Computed values

half-Heusler HfIrBi in #216 was studied in MACE-MPA-0 (machine-learned potential), where its volume equals 22.6 A^3/atom.
Within GGA-PBEsol, Ba2MgS2Cl2 in I4/mmm is found to have an electron effective mass of 0.85 mₑ.
cubic BaMoO₃ was studied in HSE12s+SOC, where its computed VBM–CBM gap equals 0.00 eV.
CsLaPbF₆ in #143 was studied in GGA-PBEsol, where its elastic stiffness coefficient c13 equals 36.33 GPa, its elastic stiffness coefficient c33 equals 95.17 GPa, its elastic stiffness coefficient c44 equals 18.88 GPa, its Hill-averaged Poisson ratio equals 0.331, its longitudinal sound velocity vl (polycrystalline) equals 3.491 km/s and its aggregate shear-wave velocity VS equals 1.756 km/s.
Within optB88-vdW, In₃Al₂P₂As₃ in #44 is found to have a ΔEf of -0.36 eV per atom.
ordered Ba₀.₈Ca₀.₂Se in #139 was studied in LMBJ (remark: doubtful), where its electron effective mass equals 0.52 mₑ.
Ti2RhPtZn2 in P-6m2 was studied in PET-OMat-S (machine-learned potential), where its bulk modulus B equals 151 GPa.
Within r2SCAN meta-GGA, CaYPt₂ in #123 (+1.5% uniaxial deformation along [001], cell otherwise fixed) (remark: without LO-TO splitting) is found to have a highest Γ-point phonon frequency of 225 cm⁻¹.
Nb₂WVC₄ in #8 was studied in SOGGA11, where its ΔEf equals -0.36 eV per atom.
TiSnS4 in I-4 was studied in GGA-PBEsol, where its electron effective mass equals 0.65 mₑ.
Ti₃TaAl₂C₂ in #156 was studied in OFR2, where its volume equals 13.8 A^3/atom.
Within rVV10, CaTlSeCl in #160 is found to have a volume of 29.8 A^3/atom.